monoclinic ScZrNiSi2 (C2/m) / DFT (r2SCAN) / density of states at the Fermi energy: 0.43 per eV per atom
tetragonal Hf2MoAl (P4/mmm) / DFT (r2SCAN) / density of states at the Fermi energy: 0.51 per eV per atom